Computed values

Q: What does r²SCAN give for a neutral Sn-site vacancy (VSn) (site 2 of 2) in Sn3N4 (P31c) (28-atom simulation cell, N-rich chemical potentials) (remark: doubtful: it includes the strain energy of another functional's geometry)?
A: The formation energy is 8.93 eV.

Task: estimate the PBE0@PBE result for the (110) face of ordered NaBr0.5Cl0.5 (P4/mmm) (t_film = 5.8 Å).
Answer: computed band gap 6.68 eV

Q: What does WC give for the (100) face of TiMoSi2 (Pmn21) (t_film = 7.9 Å)?
A: The density of electronic states g(E) within roughly 0.2 eV on either side of the Fermi level is 0.731 states/eV per atom.

Task: estimate the PBE result for Zr3N2 (R-3c).
Answer: cell parameter a 5.655 Å, c 15.74 Å, volumetric mass density 6.894 g/cm^3, mean nearest-neighbour (NN) spacing 2.270 Å and shortest nearest-neighbor distance 2.270 Å